First-principles data

When Nb4CrFeB4 (space group P4/m) is calculated with HSE (remark: doubtful: it includes the strain energy of another functional's geometry), the energy of formation is -0.6 eV/atom.
We ran r²SCAN+D3(BJ)-ATM+SOC on the CsGaP (100) surface (space group Immm) (d_slab = 5.8 Å) (remark: doubtful: the run may have ended in a false, metastable or unconverged electronic or spin state) and found that its density of states within about 0.2 eV of the Fermi level is 0.824 states/eV per atom.
When Br substituting for O (next to 1 Ir) in Ba2IrO4 (space group I4/mmm) (1 in 20) is calculated with LDA, the density of states within about 0.4 eV of the Fermi level is 0.461 states/eV per atom.
We ran LDA on a neutral vacancy on the Ba sublattice (V_Ba) in BaMg5Ga2 (space group Immm) (32-atom supercell) and found that its density of states within about 0.4 eV of the Fermi level is 0.444 states/eV per atom.
When a Sb dopant on a Ge site (Sb_Ge) in SnGe2SiO8 (space group P2/m) (on 1 of 8 sublattice sites) is calculated with HSE, the computed widest gap near the Fermi level is 3.253 eV and the computed gap between filled and empty levels is 0.000 eV.
When a neutral vacancy on the vanadium sublattice (v_V) in Ta3TiVC5 (space group R3m) (40-atom supercell) is calculated with HISS, the density of states within about 0.4 eV of the Fermi level is 0.235 states/eV per atom.
We ran GGA-PBEsol on a P dopant on a Se site (P_Se) (site 2 of 2) in a sheet of Pt2SSe3 (on 1 of 12 sublattice sites) and found that its work function is 5.3 eV.
When InGaB2As4 (space group P1) is calculated with r²SCAN, the computed smallest direct gap is 0.427 eV.
When a neutral vacancy on the As sublattice (V_As) (6-fold site) in K7TaAs4 (space group Pmn2_1) (24-atom supercell) is calculated with GGA-PBEsol, the net spin moment of the cell is 1 μB and the largest spin moment on one atom is 0.148 μB.
When a S dopant on an O site (S_O) (6-fold site) in Li3SbO4 (lithium orthoantimonate) (space group P2/c) (12.5% S substitution) is calculated with GGA-PBEsol, the lattice constant a is 5.314 Å, the lattice constant b is 6.522 Å, the lattice constant c is 5.216 Å, the mean distance from the doped site to its 6 nearest neighbours is 2.502 Å and the change in volume per atom is 13.82 %.
We ran optB88-vdW on a neutral vacancy on the Pb sublattice (V_Pb) (site 1 of 4) in Pb7Se6Te (space group R-3m) (vs. pure elements, 42 atoms/cell) (remark: doubtful: it includes the strain energy of another functional's geometry) and found that its defect formation energy is 2.3 eV.
We ran HISS on the (001) surface of V4SbSe8 (space group F-43m) (5.1 Å film) and found that its net moment is 0.6 μB/atom.
When the TiTaAl (10-10) surface (space group P6_3/mmc) (d_slab = 15.8 Å) is calculated with HSE, the computed band gap is 0.0 eV.
We ran PET-MAD-S 1.6 (machine-learned potential) on BaSrAg2Sn12 (space group I4/mmm) and found that its energy of formation is -0.1 eV/atom.
We ran r²SCAN on a neutral Se antisite on the Ag site (Se_Ag) (next to 3 Ag, 3 Se and 1 Te) in SrAg2SeTe (space group P3m1) (30-atom supercell) and found that its computed widest gap near the Fermi level is 1.054 eV and its computed gap between filled and empty levels is 0.000 eV.
We ran HSE on a neutral vacancy on the Hf sublattice (V_Hf) in HfZr2CrN4 (space group I-4m2) (vs. pure elements, 32 atoms/cell) (remark: doubtful: it includes the strain energy of another functional's geometry) and found that its defect formation energy is 3.4 eV.
We ran r²SCAN on a Sb dopant on a Se site (Sb_Se) in BeCu2GeSe4 (space group I-42m) (on 1 of 16 sublattice sites) and found that its density of states within about 0.4 eV of the Fermi level is 0.189 states/eV per atom.
We ran r²SCAN on a Li dopant on a Pd site (Li_Pd) (10-fold site) in HfPdGa (space group P-62c) (on 1 of 12 sublattice sites) and found that its lattice constant a is 7.146 Å, its lattice constant c is 6.915 Å, its mean distance from the doped site to its 10 nearest neighbours is 2.761 Å and its change in volume per atom is -0.303 %.
When a neutral vacancy on the Ti sublattice (V_Ti) in ZrTiTe4 (space group P2/m) (vs. pure elements, 48 atoms/cell) is calculated with PET-OMAD-S (machine-learned potential) (remark: doubtful: it includes the strain energy of another functional's geometry), the defect formation energy is 3.8 eV.
We ran r²SCAN+rVV10 on a neutral vacancy on the Fe sublattice (V_Fe) in Sc2FeAu (space group P4/mmm) (32-atom supercell) and found that its density of states within about 0.4 eV of the Fermi level is 0.514 states/eV per atom.
We ran HSE on the (110) surface of SrZrO3 (space group C2/c) (11.1 Å film) and found that its computed band gap is 3.5 eV.
When Cl substituting for S (site 2 of 3) in Ta2PdS6 (space group C2/m) (1 in 18) is calculated with r²SCAN+D3(BJ), the lattice constant a is 11.91 Å, the lattice constant b is 3.276 Å, the lattice constant c is 10.00 Å, the mean distance from the doped site to its 3 nearest neighbours is 2.529 Å and the change in volume per atom is 0.566 %.
We ran B1WC on K substituting for Na in NaAgF6 (space group R-3) (1 in 4) and found that its computed widest gap near the Fermi level is 3.190 eV and its computed gap between filled and empty levels is 3.190 eV.
We ran PET-OMAD-S (machine-learned potential) on CaV2Ga4 (space group I4/mmm) and found that its bulk modulus is 105 GPa.
When an As dopant on a Sc site (As_Sc) (8-fold site) in Sc5Si3 (space group P6_3/mcm) (on 1 of 20 sublattice sites) is calculated with MS-B86bl (remark: doubtful: it includes the strain energy of another functional's geometry), the substitution energy is 1.8 eV.
When the (100) surface of Co2Ge (dicobalt germanide) (space group Pnma) (d_slab = 9.9 Å) is calculated with GGA-PBEsol, the net moment is 0.5 μB/atom.
When the Y6N5F (010) surface (space group C2/m) (d_slab = 15.5 Å) is calculated with HSE12s, the density of states within about 0.2 eV of the Fermi level is 0.179 states/eV per atom.
When Ge substituting for O (4-fold site) in fergusonite YNbO4 (space group C2/c) (1 in 16) is calculated with r²SCAN0, the computed widest gap near the Fermi level is 2.470 eV and the computed gap between filled and empty levels is 2.234 eV. Measurements on undoped YNbO4 (C2/c) find a band gap of 4.1 eV.
When the BaPd5Ga2 (100) surface (space group Immm) (d_slab = 9.9 Å) is calculated with HSEsol, the work function is 3.5 eV.
We ran r²SCAN on the (110) surface of FeIr2Rh (space group Pmm2) (8.7 Å film) (remark: not the ground state; doubtful) and found that its work function is 5.3 eV.
When the Bi2Sb2Te3 (11-20) surface (space group R-3m) (d_slab = 10.9 Å) is calculated with r²SCAN, the work function is 4.5 eV.
When a Cd dopant on a Li site (Cd_Li) in Li2O (dilithium oxide) (space group Fm-3m) (3.85% Cd substitution) is calculated with MVS, the net spin moment of the cell is 1 μB and the largest spin moment on one atom is 0.202 μB.